First-principles data

At the PET-MAD-S 1.6 (machine-learned potential) level, RbPtH₂ [Cmcm] (remark: without LO-TO splitting) shows an ω_max(Γ) of 1508 cm^-1.
According to r2SCAN+D3(BJ), HfZrTiS₆ [P3m1] (ε_[112̄0] = -0.75%, uniaxial) (remark: without LO-TO splitting) has an ω_max(Γ) of 372 cm^-1.